Computed values

a-InGaZnO4 (low density, 5.53 g/cc), O atom (bonded to 2 In, 1 Ga and 1 Zn at 1.86 to 2.22 Å), quenched sample no. 3, free of defects by LAK on r2SCAN geometries (remark: such values missed their lab check; a learned potential made the glass) -> ¹⁷O NMR quadrupolar coupling parameter C_Q -3.21 MHz
non-crystalline Al2O3 with 7.2 F atoms per square nanometre, ligand transfer F* + SiCl3(CH3) → Cl* + SiFCl2(CH3), which hands Cl to a top Al atom (originally bonded to 2 O and 2 F), 1.11 nm² surface cell by r2SCAN+rVV10 (remark: this method missed its lab check on barriers; one patch of a glass that a learned potential made; the barrier may be largely the molecule's release from another site; the surface is metastable, as it has a lower form) -> activation energy Ea, referenced to the adsorbed state 0.68 eV, transition state energy with respect to the separated reactants -0.02 eV, transition-state energy relative to the adsorbed products 0.75 eV, effective barrier including desorption, defined as the largest rise from any state to a later state 0.68 eV
a-Ga-Zn-O (cation ratio Ga:Zn = 5:1), H atom (of a hydroxyl; nearest O at 1.044 and 1.41 Å; its O has Ga at 1.84 Å (which has 4 O), Ga at 1.89 Å (5 O)) at interstitial H (charge +1; as a hydroxyl; nearest metals Ga at 2.3 Å, Ga at 2.4 Å, Zn at 2.4 Å, Ga at 2.7 Å and Ga at 2.8 Å) by r²SCAN (remark: such values missed their lab check, which had only other elements; a learned potential made the glass) -> nuclear quadrupole coupling constant C_Q of ²H 0.111 MHz, electric-field-gradient (EFG) asymmetry η 0.12
amorphous HfO2 surface with an OH density of 6.7 nm⁻², reaction O-H* + HfCp(NMe2)3 → O-Hf(C5H5)(NMe2)2* + HNMe2 (HfCp(NMe2)3 = (cyclopentadienyl)tris(dimethylamido)hafnium) at a full inhibitor layer of methanethiol (bound by MeSH + OH* → CH3S* + H2O; 3.3 per nm²), 1.19 nm² supercell by optB88-vdW//r2SCAN+rVV10 (remark: not checked against measurements; one patch of a glass that a learned potential made) -> overall reaction energy, separated reactants to separated products -0.61 eV
LaNi2Si (R-3m), structure optimized with r2SCAN by r2SCAN + SOC + Boltzmann transport with a constant relaxation time (remark: the same calculation in r2SCAN missed its lab check on Hall coefficients for a constant mean free path; so anisotropic that a polycrystal's value can lie far from the mean) -> ordinary low-field Hall coefficient RH for B ∥ a at 295 K (negative for electrons) 1.76 ×10⁻¹⁰ m³/C, ordinary Hall coefficient R0 in the low-field limit (T = 295 K, H ∥ c, negative for electrons) 3.00 ×10⁻¹⁰ m³/C, ordinary ⟨RH⟩ (295 K, B → 0, orientation average) 2.17 ×10⁻¹⁰ m³/C
bare (0001)-oriented ruthenium surface, C atom (in CH3N; bonded to 3 H and N) of the adsorbed product of the step NMe2* → NMe* + CH3* (earlier: NMe2 is adsorbed alone), areal coverage of 0.99 per square nanometer by PBEsol ΔSCF on r2SCAN+rVV10 geometries (remark: not checked against measurements; the product may have lower forms) -> core-level C 1s binding-energy shift (relative to C bonded to 3 H and N in gaseous HNMe2, after adding the adsorbate-free surface's work function) -1.11 eV
CuAl (C2/m), stoichiometric, monoclinic cell with β = 125° by PBEsol + transition-state theory with r2SCAN vibrations (remark: the same calculation in r2SCAN missed its lab check on diffusion in compounds; leaves out a mechanism that could be faster; a lower path may exist) -> Arrhenius activation energy of the a-axis net-transport diffusion coefficient (not the tracer one) of Cu at 300 °C 1.69 eV, base-10 logarithm of the net-transport diffusion coefficient of copper along [100], as distinct from its tracer value, in cm²/s at 100 °C -23.8, base-10 logarithm of the net-transport diffusion coefficient of copper along [100], as distinct from its tracer value, in cm²/s at 300 °C -15.8, base-10 logarithm of the net-transport diffusion coefficient of copper along [100], as distinct from its tracer value, in cm²/s at 400 °C -13.6
4H-SiC (P63mc), P on C's site next to interstitial N, 4H polytype, charge 0, on the C site with 4 Si at 1.88 to 1.90 Å by r²SCAN -> Bader charge of one Si atom 1.6 Å from the defect center 2.68 e, Bader charge of one Si atom 1.9 Å from the defect center 2.68 e, Bader charge of one C atom 2.0 Å from the defect center -1.66 e, Bader charge of one C atom 2.5 Å from the defect center -2.72 e, Bader charge of one Si atom 2.5 Å from the defect center 2.81 e, Bader charge of one C atom 2.6 Å from the defect center -2.73 e
lone Ru atom adsorbed on Cu(111) with both in-plane lattice constants expanded by 1.5% by r2SCAN+rVV10 -> shortest distance to an Cu atom at the most stable adsorption site 2.43 Å, adsorption height at the most stable site, measured from the clean surface's topmost atom 1.85 Å, Bader charge at the most stable site 0.09 e, magnitude of the adatom's Hirshfeld magnetic moment (spin only) at the lowest-energy site 2.62 μB, E_hcp − E_fcc 0.012 eV
fluorinated bixbyite In2O3(111) surface (3.4 bridging F/nm²), surface O atom (bonded to 4 In; 2.2 Å below the surface's top heavy atom; one of 3 alike) by r2SCAN on r2SCAN+rVV10 geometries -> net Bader charge of the oxygen atom in the ground state -1.27 e, final-state Bader charge of O, including the core-hole charge -0.81 e
the aqueous cleavage of the Si-N bond of Si(NH2)3-N(SiH3)2 (a cluster model of silicon nitride) by H2F3⁻, 3 further explicit waters, etchant at 1 mol/L, associative path by ωB97M-V/SMD//B3LYP-D4 (remark: this method missed its lab check; probably overstates the barrier, as another protonated group would leave first; ωB97M-V's Si-N barriers are far below those from measured etch rates) -> gas-phase electronic contribution to the activation free energy at 25 °C 137.5 kJ/mol, implicit solvation term in ΔG‡ (25 °C) -30.3 kJ/mol, ZPE correction to the activation free energy at 25 °C -18.1 kJ/mol, thermal enthalpy contribution to the Gibbs free energy of activation at 25 °C 5.2 kJ/mol, entropy correction (-TΔS) to the Gibbs activation energy at 25 °C -15.0 kJ/mol
BH adlayer on the Ir(111) surface, surface cell area 1.03 nm² by RPBE//rev-vdW-DF2 -> average formation energy per adsorbate with respect to BH3 and H2 gases, 1.0 adsorbates/nm² -1.87 eV, average formation energy per adsorbate with respect to BH3 and H2 gases, 3.9 adsorbates/nm² -1.84 eV, average formation energy per adsorbate with respect to BH3 and H2 gases, 7.8 adsorbates/nm² -1.80 eV, average formation energy per adsorbate with respect to BH3 and H2 gases, 9.7 adsorbates/nm² -1.78 eV, average formation energy per adsorbate with respect to BH3 and H2 gases, 11.6 adsorbates/nm² -1.73 eV, average formation energy per adsorbate with respect to BH3 and H2 gases, 13.6 adsorbates/nm² -1.70 eV
a regular Al-O bond near the interface of amorphous ZrO2 on amorphous Al2O3, 1.0 Å into the amorphous Al2O3 from interface 1, total charge 0, reaction: Al-O + H2 → Al-H + H-O by r2SCAN+rVV10 (remark: one path at one site in one model; not checked against measurements) -> energy barrier from the initial state to the transition state 0.33 eV, barrier height for the reverse reaction 0.27 eV, ΔE = E_final − E_initial 0.06 eV
zirconium silicate (I41/amd), point defect V_{Zr}, ground-state configuration in each charge state by r²SCAN (remark: a doubtful state; not checked against measurements) -> Ω_rel for q = -4 with EF at the valence-band maximum 13.1 Å3, relaxation volume in charge state -4 with the Fermi level at the conduction band minimum -4.5 Å3, change in formation energy per unit tensile biaxial strain in the (001) plane for charge state -4 with the Fermi level at the valence band maximum -151 meV/%, rate of change of formation energy with axial tensile strain, stress applied along [100] only, charge -4, electron chemical potential at the valence band maximum -72 meV/%
cubic SrTiO3 (Pm-3m), Ni on Sr's site by r2SCAN with HSE06 band edges (remark: this method missed its lab check) -> highest stable charge state 2 e, minimum stable charge q_min -1 e
Si(110), each top Si atom capped by one H, after adsorption of 0.8 HF nm⁻², removal of one surface atom as SiHF(g), 1.25 nm² surface cell by HSE06//r2SCAN+rVV10 (remark: not checked against measurements; a rebuilt layer, which a real surface needn't reach; an upper bound) -> lowest removal energy found among the sites, with any ligands supplied by the surface 4.28 eV
amorphous mixed oxide of indium, gallium and zinc in the atomic proportions 3:1:2, O atom (of those within 4 Å) whose 1s level changes most at an O vacancy (charge 0) by r2SCAN with a full core hole (remark: such values missed their lab check; a learned potential made the glass; some sites may ionize in a larger cell; some sites include a lasting rearrangement of the glass) -> photon energy at which the O K-edge absorption cross-section rises to 0.25 Mb (mean of 14 sites, 1 eV broadening, calibrated on the experimental ZnO peak) 531.70 eV, lowest O K-edge XAS onset energy among 14 sites (at a cross section of 0.25 Mb, broadened by 1 eV, aligned to the experimental ZnO peak) 530.95 eV, maximum O K-edge absorption onset over 14 sites (cross-section threshold 0.25 Mb, 1 eV broadening, calibrated to the measured ZnO peak) 532.60 eV, spread (1 s.d.) of the X-ray absorption onset at the oxygen K edge among 14 sites 0.42 eV, centre of gravity of the oxygen K-edge absorption spectrum over 528–548 eV, with 1 eV broadening and calibration to the measured peak of ZnO, averaged across 14 sites 538.50 eV, min E_centroid across 14 sites for O K-edge XAS (528–548 eV, 1 eV broadening, calibrated on the measured ZnO peak) 538.12 eV
p(2×2) asymmetric-dimer reconstruction of clean Ge(100), As atom (in AsH2; bonded to 2 H, and to Ge of the surface) of reacted AsH3 (split into AsH2 (on Ge) and H (on Ge)), areal coverage of 0.78 per square nanometer by HSE06 ΔSCF on r2SCAN+rVV10 geometries (remark: its lab check passed, but had no case like this; its calibration, in a metal, may not carry over; other products may be lower) -> As 3d5/2 core-level binding energy (CLBE, from the surface's pre-adsorption vacuum level, aligned to one measured peak) 46.07 eV
third intermediate in the aqueous cleavage of the Si-O bond of Si(CH3)(OH)2-OH (a cluster model of a low-k organosilicate) by HF2⁻, 3 further explicit waters, etchant at 1 mol/L, associative path; at this point: adduct by B3LYP-D4/C-PCM -> Si–O_LG distance (LG: leaving group) 2.056 Å, silicon–fluorine distance in the new bond 1.709 Å, entering group–reaction centre–leaving group bond angle 174 degrees
polar o-ZrO2 with 12.5% of the cations replaced by Cr and 3.12% of the O sites left vacant as compensation, mechanically free, single SQS configuration Zr28Cr4O62, uniform polarization flip, spacer layers turn polar and polar layers turn into spacers by HSE06 on r2SCAN+rVV10 geometries -> theoretical bandgap (at the transition state) 3.37 eV
Ga/Ta co-substituted Pca2₁ ZrO2 (Ga on 3.12% of cation sites, Ta on 3.12% of cation sites), stress-free, single Zr30GaTaO64 special quasirandom structure, collective polarization reversal through the nonpolar tetragonal intermediate by r2SCAN+rVV10 -> average anion displacement relative to the cations 0.549 Å, effective anion charge averaged over the switching path -1.97 e
OH on Ni/Si-terminated NiSi(111) in the presence of preadsorbed oxygen (10.4 × 10¹⁴ atoms/cm²), surface cell area 1.16 nm² by r2SCAN+rVV10//rev-vdW-DF2 (remark: the same calculation in rev-vdW-DF2 missed its lab check on clean surfaces; the surface itself rearranges; the layer rearranges into a lower form than its reference; the search may have missed a lower arrangement of the layer; may include a further rebuilding of the surface) -> formation energy (reference species: H2O(g), H2(g)) -1.41 eV, adsorption energy relative to that on the clean surface (positive = destabilized) 0.15 eV
bare (111)-oriented aluminum surface, C atom (in CO; bonded to O, and to Al of the surface) of the adsorbed product of the step Mo(CO)6 → Mo(CO)5* + CO*, areal coverage of 0.91 per square nanometer by PBEsol ΔSCF on r2SCAN+rVV10 geometries (remark: its lab check passed, but had no case like this; the product may have lower forms) -> BE(C 1s) relative to the Fermi edge with single-line experimental calibration 285.85 eV
Ce-substituted Pca2₁ Hf0.5Zr0.5O2, 25% of cation sites, fully relaxed, one Hf12Zr12Ce8O64 SQS, uniform shift-across (SA) switching path through Pbcm, O passing through the cation planes by LDA (remark: the same calculation in r2SCAN+rVV10 missed its lab check; real films switch at far lower fields) -> homogeneous-switching coercive field from the path's steepest slope, forward 13.8 MV/cm, intrinsic coercive field from the maximum slope of the switching path, backward 14.1 MV/cm